Computed values

Crystal; Space group; System; Functional; Remark; Result; measured
FePt3; I4/mmm; +0.75% biaxial strain in the (001) plane; HSE06; -; net moment 1.19 μB per atom; unstrained FePt3 (disordered, Fm-3m): saturation moment per atom 1 μB (disordered by plastic deformation, 24.9 at.% Fe)
BiCrCl6; C2, No. 5; spin spiral with a rotation angle of 120°; HISS; -; "largest spin moment on one atom 2.797 μB; energy relative to the parallel start -0.616 meV per Cr atom"; -
ScRh4In3; Pmmm, No. 47; -; r2SCAN; -; volume 16.5 Å³ per atom; -
VCu8; I4/mmm; +1.5% uniaxial strain along [001]; r2SCAN; not the ground state; volume 12.0 Å³ per atom; -
HfTi7O16; P1, No. 1; +2% uniaxial deformation along [001], cell otherwise fixed; r2SCAN; -; "hole mass (harmonic mean over directions) 1.581 m_e; energy relative to the unstrained cell 3.778 meV/atom; uniaxial stress, positive in tension 5.997 GPa"; -
Mo4CoNi3Si4; Pm, No. 6; -; MACE-MPA-0 (machine-learned potential); -; volume 12.4 Å³ per atom; -
HfVNb2N2; Amm2, No. 38; -; r2SCAN; -; density of states within about 0.2 eV of the Fermi level 0.714 states/eV per atom; -
Ru2Ta2C3; C2/m, No. 12; -; EV93; -; density of states within about 0.2 eV of the Fermi level 0.358 states/eV per atom; -